Simulation summary

[derived from VASP (r²SCAN) and from the RPA on formation and cohesion (on r²SCAN's orbitals)] LaNiIn4 [Cmcm]: absolute difference between the RPA and DFT formation energies = 0.044 eV per atom
[r²SCAN] rhombohedral AlBiO3 [R3c, rhombohedral]: modulus of elasticity in shear = 72 GPa, E = 183 GPa